First-principles data

crystal; space group; case; method; remark; result
reaction SiI₂OCH(CH₂N(CH₃)₂)(CH₃)* ⟶ SiIOCH(CH₂N(CH₃)₂)(CH₃)* + I* on a NiSi(010) slab terminated by Ni and Si (cell axes ordered b < a < c); -; -; r2SCAN+rVV10//rev-vdW-DF2; "the same calculation in rev-vdW-DF2 missed its lab check; the surface itself rearranges"; forward barrier E_a,fwd, referenced to the adsorbed reactant 0.15 eV
amorphous InGaZnO₄ with a surface OH density of 6.9 nm⁻²; -; "band of the Mo-O stretch of OH bonded to Mo (mixed with the bend of OH bonded to Ga; Mo-O stretch of O bonded to Ga and Mo; one mode per cell) at the reacting site after the step O-MoO2Cl* + H2O → O-MoO2(OH)* + HCl (earlier: MoO2Cl2 binds at O-H and loses Cl as HCl), simulation cell of 1.2 nm²"; rev-vdW-DF2; "one small patch, and a learned potential made the glass; the product may have lower forms"; mean bond distance of the stretching bonds 1.843 Å
individual Re atom on the (111) surface of Au; -; -; r2SCAN+rVV10; -; "d_TS(ad–Au), shortest, lowest-barrier hop 2.57 Å; saddle-point height over the outermost atom of the clean surface, lowest-energy hopping path 1.84 Å; q_Bader(TS), lowest-barrier hop 0.54 e; absolute value of the Hirshfeld-projected spin moment on the adatom, easiest-hop TS 4.10 μ_B"
the reaction CH3OH* → CH2OH* + H* on Ir(211) precovered with 1.6 acac per nm²; -; 1.82 nm² cell, acac: acetylacetonate; harmonic transition-state theory on rev-vdW-DF2; "this method missed its lab check on clean surfaces' barriers; the layer has a lower arrangement that the search missed; the layer rearranges into a higher form than its reference, and a lower one may exist; the search may have missed a lower arrangement of the layer"; "log10 of the forward rate coefficient in s⁻¹ at 200 °C 6.6; log10 of the forward rate coefficient in s⁻¹ at 300 °C 7.6; log10 of the forward rate coefficient in s⁻¹ at 400 °C 8.3; log10 of the reverse rate coefficient in s⁻¹ per surface site at 300 °C, for unit coverages of the reacting species 2.0"
MoI₄ adsorbed on the Si-terminated (110) face of Mo₃Si after preadsorption of 7.4 CH₃ species per nm²; -; A = 1.35 nm²; r2SCAN+rVV10//rev-vdW-DF2; "the same calculation in rev-vdW-DF2 missed its lab check on clean surfaces; the layer has a lower arrangement that the search missed"; E_ads (negative if bound) -0.60 eV
cubic diamond (C); -; vacancy–vacancy defect pair (V_{C}–V_{C}), M_tot = 0 μ_B at q = +2, M_tot = 1 μ_B at q = +1; HISS; this method missed its lab check; "double donor level (2+/+) above E_v 0.19 eV; double donor level (2+/+) below E_c 5.83 eV"
non-crystalline In–Ga–Zn oxide with [In]:[Ga]:[Zn] = 1:4:1; -; "O atom (bonded to 2 Ga and 1 Zn; 2.85 Å from the defect) at an O vacancy with one H 3.1 Å away (charge -1; as H on metal; the missing O was bonded to 3 Ga; the metals nearest to the vacant site are Ga at 1.6 Å, Ga at 2.3 Å, Ga at 2.6 Å, Ga at 3.0 Å and Zn at 3.2 Å)"; LAK on r2SCAN geometries; "such values missed their lab check; a learned potential made the glass; it may ionize in a larger cell; metals trap two of the electrons, and in HSE06 such forms are almost never as stable as charge +1; includes a lasting rearrangement of the glass"; ¹⁷O quadrupole coupling constant (C_Q) 5.51 MHz
Si dangling bond with three N back-bonds where Sb replaces the Si, near the Si₃N₄/GaN interface on the polar faces; -; GaN(000-1)/a-Si₃N₄, N face, interface 2, distance 1.0 Å into a-Si₃N₄; HSE06; "one site in one model; one charge is only metastable; this method missed its lab check"; Fermi level position above the GaN VBM where the stable charge state changes between 0 and -1 4.22 eV
bare Mo(110); -; ordered monolayer of the sulfonic acid C6H6O3S (R-SO3H → RSO3* + ½ H2, R = phenyl); rev-vdW-DF2; this kind of calculation missed its lab check; packing density with the lowest energy per molecule among 3.58, 4.09 and 4.77 4.77 molecules/nm²
TaN(100) (cubic, clean, distorted); -; "N atom (bonded to 2 C and Ta; one of 3 alike) of intact adsorbed Ta(NMe2)5, 0.65 nm⁻² coverage"; r2SCAN on r2SCAN+rVV10 geometries; "the thin slab distorts; the surface is metastable, as it has a lower form; partly dissociated, with a bond stretched by over 18%; the hole is probably overscreened in this small cell; a charge-transfer final state, so the main line may lie higher"; "Bader charge of N with the core hole (hole charge included) -1.18 e; core-hole-induced increase in the adsorbate's Bader electron count (overestimates CT) 0.75"
clean (110) surface of InAs; -; "reaction As(CH3)3(g) → As(CH3)2* + CH3* (dissociative adsorption; As(CH3)2 goes to the As atom and CH3 to the In atom) at two bonded surface atoms (bare In and bare As), surface supercell of 1.57 nm²"; HSE06-D3(BJ)//r2SCAN+rVV10; not checked against measurements; "binding energy before reaction (negative if bound) -1.30 eV; product energy referenced to the separated reactants -1.09 eV"
alpha-Al₂O₃; R-3c; Cu–Ga defect pair (Cuᵢ–Ga_{Al}), charge +2, spin 1/2, about C1 symmetry, nucleus: Ga with 6 O at 1.86 to 2.17 Å, part of the defect, 3.76 Å from the atom with the most spin; PBEsol on HSE06 geometries; the isotropic part lacks core polarization; "⁶⁹Ga isotropic hyperfine coupling 11.0 MHz; b(⁶⁹Ga) (axial hf term, A∥ = a + 2b) 1.75 MHz"
amorphous In-Zn oxide (In:Zn = 2:1); -; "O atom (bonded to 3 In and 1 Zn; 3.20 Å from the defect) at an O vacancy holding two H (charge 0; as two H on metals; the missing O was bonded to 4 In; nearest metals In at 1.9 Å, In at 2.1 Å, In at 2.4 Å, In at 2.6 Å and In at 3.4 Å)"; r²SCAN; "not checked against measurements; a learned potential made the glass; with the core hole its sign may differ"; "ΔE_B(O 1s, initial state) with respect to the pristine-film O average -0.10 eV; initial-state chemical shift of the O 1s XPS binding energy from the same atom's defect-free value -0.07 eV"
α-cristobalite SiO2(101) with 4.9 single silanols per nm²; -; band of the antisymmetric deformation of CH3 bonded to Ga (4 modes per cell) at the reacting site after the step O-SiMe3* + GaMe3 → O-GaMe2* + SiMe4 (earlier: SiMe3(NMe2) binds at O-H and loses NMe2 as HNMe2), 1.6 nm² cell; r2SCAN+rVV10; "such values missed their lab check in r2SCAN+rVV10; the product may have lower forms"; "intensity-weighted harmonic frequency ΣI_iω_i/ΣI_i 1448 1/cm; harmonic frequency with H replaced by D 1046 1/cm"
Al3Sc; Pm-3m; interstitial H next to a vacancy of Sc, in a hole beside the vacant site; RPBE; not checked against measurements; "E_f − E_f,min for H sites, Al-rich limit bounded by zero native defect formation energy 0.00 eV; E_f − E_f,min for H sites, Sc-rich limit bounded by zero native defect formation energy 2.11 eV; formation energy relative to the most stable H site, at the midpoint of the chemical potential range 0.99 eV"
Ag on one Si site 5.1 Å below the Si-terminated C49-TiSi₂(021) surface; -; b the longest axis and a the shortest; RPBE on rescaled rev-vdW-DF2 geometries; "the same calculation in rev-vdW-DF2 missed its lab check on pure metals; the real surface would probably be partly covered by its own adatoms"; ΔE_sub (Ag from Ag(s), Si to Si(s)) 1.36 eV